First-principles data

Q: What does B3LYP-D4/C-PCM with no outer waters give for [Cu(C$_{10}$H$_{13}$N$_2$O$_8$)]⁻ dissolved in water (distorted octahedral, doublet, ligand bound by 2 amine N and 4 carboxyl O, protonated at carboxyl O; ligand, in any protonation state: ethylenediaminetetraacetate)?
A: The highest harmonic frequency is 3691 1/cm.

Q: What does B3LYP-D4/C-PCM with no outer waters give for [NbO(C$_2$H$_3$O$_2$)(C$_2$H$_4$O$_2$)(OH)$_2$(H$_2$O)](aq) (distorted octahedral, singlet, ligand bound by 2 carboxyl O, protonated at carboxyl O; ligand, in any protonation state: acetate)?
A: The highest harmonic frequency is 3797 1/cm.

Q: What does B3LYP-D4/C-PCM with no outer waters give for the monocation [Mo(SO$_4$)(H$_2$O)$_5$]⁺ in water solution (octahedral, quartet, ligand bound by 1 sulfuryl O; ligand, in any protonation state: sulfate)?
A: The highest harmonic frequency is 3792 1/cm.

Task: estimate the B3LYP-D4/C-PCM with no outer waters result for [Sc(C$_6$H$_4$O$_2$)(OH)(H$_2$O)$_3$](aq) (distorted octahedral, singlet, ligand bound by 2 phenolic O; ligand, in any protonation state: catecholate).
Answer: highest harmonic frequency 3840 1/cm

Q: What does B3LYP-D4/C-PCM with no outer waters give for [Ta(C$_7$H$_4$O$_3$)(OH)$_3$(H$_2$O)](aq) (distorted octahedral, singlet, ligand bound by 1 carboxyl O and 1 phenolic O; ligand, in any protonation state: salicylate)?
A: The highest harmonic frequency is 3824 1/cm.

Q: What does B3LYP-D4/C-PCM with no outer waters give for [Ge(H$_3$SiO$_4$)$_2$(OH)$_4$]²⁻ dissolved in water (octahedral, singlet, ligand bound by 2 O, protonated at O ×6; ligand, in any protonation state: silicate)?
A: The highest harmonic frequency is 3819 1/cm.

Q: What does B3LYP-D4/C-PCM with no outer waters give for [Ag(C$_2$H$_3$O$_2$)$_2$]⁻ dissolved in water (linear, singlet, ligand bound by 2 carboxyl O; ligand, in any protonation state: acetate)?
A: The highest harmonic frequency is 3159 1/cm.

Task: estimate the B3LYP-D4/C-PCM with no outer waters result for aqueous [Sn(H3SiO4)(OH)(H2O)2] (seesaw, singlet, ligand bound by 1 O, protonated at O ×3; ligand, in any protonation state: silicate).
Answer: highest harmonic frequency 3824 1/cm

Task: estimate the B3LYP-D4/C-PCM with no outer waters result for [TiO(C$_4$H$_6$O$_5$)(H$_2$O)$_4$]²⁺ in aqueous solution (distorted octahedral, singlet, ligand bound by 1 carboxyl O, protonated at alcohol O and carboxyl O ×2; ligand, in any protonation state: L-malate).
Answer: highest harmonic frequency 3806 1/cm

Task: estimate the B3LYP-D4/C-PCM with no outer waters result for aqueous [Ni(C3H4N2)3(H2O)3]²⁺ (octahedral, triplet, ligand bound by 3 ring N, protonated at ring N ×3; ligand, in any protonation state: imidazole).
Answer: highest harmonic frequency 3832 1/cm

Q: What does B3LYP-D4/C-PCM with no outer waters give for the monocation [Ba(NH$_3$)(OH)(H$_2$O)$_6$]⁺ in water solution (distorted dodecahedral, singlet)?
A: The highest harmonic frequency is 3852 1/cm.